Calculated properties

HSE06 hybrid DFT predicts that a (001)-oriented surface of cubic Au12Ge (Im-3, no. 204) (film thickness 7.7 Å) has a work function of 4.9 eV.